orthorhombic ordered AlP0.8As0.2 in #44 | r2SCAN | unit-cell edge length a 3.899 Å | cell length b 19.49 Å | c 5.509 Å | crystallographic density D_x 2.647 g/cm3 | average nearest-neighbour interatomic distance 2.377 Å
orthorhombic Al3 As2 Ga1 N2 in #35 | r2SCAN | unit-cell edge length a 7.049 Å | cell length b 7.173 Å | c 5.015 Å | crystallographic density D_x 4.303 g/cm3 | average nearest-neighbour interatomic distance 2.090 Å | average bond length from As to its 4 closest atoms 2.364 Å
tetragonal Ge1 Mo1 Y1 in #129 | r2SCAN | unit-cell edge length a 3.922 Å | c 7.760 Å | crystallographic density D_x 7.165 g/cm3 | average nearest-neighbour interatomic distance 2.762 Å
cotunnite HfO2, -1.2% equibiaxial strain in (001) | r2SCAN | unit-cell edge length a 5.474 Å | cell length b 3.277 Å | c 6.533 Å | crystallographic density D_x 11.93 g/cm3 | average nearest-neighbour interatomic distance 2.141 Å | shortest Hf–neighbor distance in the first coordination shell 2.124 Å [lab value: unstrained HfO2 (phase not stated): density = 10.2 g/cm³]
MgCd2Zn2S5 in Imm2, -0.5% biaxial strain in the (001) plane | HSE06 | unit-cell edge length a 3.965 Å | cell length b 3.966 Å | c 28.65 Å | crystallographic density D_x 3.981 g/cm3 | average nearest-neighbour interatomic distance 2.431 Å | shortest Cd–neighbor distance in the first coordination shell 2.526 Å
orthorhombic Au2 Br1 Cs3 in #71, at 1 GPa | r2SCAN | unit-cell edge length a 4.998 Å | cell length b 7.099 Å | c 15.15 Å | crystallographic density D_x 5.392 g/cm3 | average nearest-neighbour interatomic distance 3.548 Å | shortest Br–neighbor distance in the first coordination shell 3.550 Å
triclinic ordered PtI0.5Br1.5 in #1, -2% equibiaxial strain in (001) | r2SCAN | unit-cell edge length a 6.223 Å | cell length b 6.606 Å | c 8.985 Å | crystallographic density D_x 6.966 g/cm3 | average nearest-neighbour interatomic distance 2.469 Å | shortest I–neighbor distance in the first coordination shell 2.566 Å
tetragonal Mg1 Zr3 in #139, +1.5% equibiaxial strain in (001) | r2SCAN | unit-cell edge length a 4.505 Å | c 9.022 Å | crystallographic density D_x 5.406 g/cm3 | average nearest-neighbour interatomic distance 3.185 Å | shortest Mg–neighbor distance in the first coordination shell 3.185 Å | distance from Mg to its farthest first-shell neighbor 3.187 Å
hexagonal Bi1 Br1 Se1 in #186 | r2SCAN+D3(BJ) | unit-cell edge length a 4.131 Å | c 12.87 Å | crystallographic density D_x 6.424 g/cm3 | average nearest-neighbour interatomic distance 2.915 Å [lab value: Bi1 Br1 Se1 (Pnma): density = 6.94 g/cm³ (298 K, X-ray)]
orthorhombic As1 Ca2 Mg1 Sb1 in #36 | r2SCAN | unit-cell edge length a 4.407 Å | cell length b 16.54 Å | c 7.670 Å | crystallographic density D_x 3.578 g/cm3 | average nearest-neighbour interatomic distance 2.818 Å | shortest Sb–neighbor distance in the first coordination shell 2.890 Å
rhombohedral ordered Ga0.5Al0.5Sb in #160, +1.2% equibiaxial strain in (0001) | r2SCAN | unit-cell edge length a 4.409 Å | c 21.21 Å | crystallographic density D_x 4.746 g/cm3 | average nearest-neighbour interatomic distance 2.671 Å | shortest Ga–neighbor distance in the first coordination shell 2.664 Å | distance from Ga to its farthest first-shell neighbor 2.688 Å
cubic Be3 Se4 Zn1 in #215, at 5 GPa | HSE06 | unit-cell edge length a 5.187 Å | crystallographic density D_x 4.857 g/cm3 | average nearest-neighbour interatomic distance 2.229 Å | shortest Se–neighbor distance in the first coordination shell 2.209 Å | distance from Se to its farthest first-shell neighbor 2.365 Å | dilatation ΔV/V -5.707 %